DFT results

We ran DFT-LDA on yttrium-doped wurtzite AlN (16.7% of cation sites) ((0001) film, -3% biaxial strain, one Al₄₀Y₈N₄₈ SQS, single-domain) (remark: not checked against measurements) and found that its elastic constant C11 is 339 GPa, its elastic constant C12 is 170 GPa, its elastic constant C13 is 132 GPa, its elastic constant C33 is 343 GPa and its elastic constant C44 is 73 GPa.